single-layer NbOCl2 with the NbOI2-type structure, at +2% strain along the metal-oxygen chain axis with the other axis held, relaxed from a polar start by r2SCAN (remark: the same calculation in r2SCAN+rVV10 missed its lab check) -> polar displacement of the metals along the metal-oxygen chain axis 0.194 Å